r²SCAN gives AgZn2InS4 [I-42m] a ⟨V_Bader⟩(Ag) of 21.9 Å^3, a ⟨V_Bader⟩(Zn) of 13.5 Å^3, a ⟨V_Bader⟩(In) of 18.6 Å^3 and a ⟨V_Bader⟩(S) of 27.0 Å^3. r2SCAN+U predicts that CrGaMn₂O₆ [P1] has a me* of 4.50 m_e. HSE gives Y₂ErCs₃S₆ [C2/m] (remark: 4f levels left out) a calculated band gap of 3.04 eV. r2SCAN+rVV10 shifted to the HSE06 gap predicts that CrMnTl₂S₄ [Fddd] has a n∞ of 2.72, an ε∞ of 7.38, an optical constant n at 589 nm of 3.39, a Δn(λ → ∞) of 0.228, a refractive-index anisotropy at 589 nm of 1.452 and a direct absorption edge (α = 1 μm⁻¹) of 1.59 eV. r2SCAN+rVV10 gives In₄CdSb₄S [R3m] a bulk modulus of 47 GPa. r²SCAN predicts that BiCoLa₄ [C2/c] has a wavelength of the dip in R(λ) of 460 nm and a reflectivity at the dip of 49 %. r2SCAN+U+rVV10 shifted to the HSE06 gap predicts that CrBr₂·2H₂O [C2/m] has a direct absorption edge (α = 1 μm⁻¹) of 3.04 eV, a calculated absorption onset relative to the band gap of 0.22 eV, a direct absorption edge (α = 10 μm⁻¹) of 5.67 eV, an α_dir(589 nm) of 0.00 per μm and a limiting efficiency of a 0.5-micrometre-thick solar cell based on the direct absorption spectrum of 3.6 %. r2SCAN shifted to the HSE06 gap + SOC gives InBi₃S₆ [Cmc2₁] a n∞ of 3.49, an ε∞ of 12.1, an optical constant n at 589 nm of 4.59, a Δn(λ → ∞) of 0.098, a refractive-index anisotropy at 589 nm of 0.140 and a direct absorption edge (α = 1 μm⁻¹) of 1.61 eV.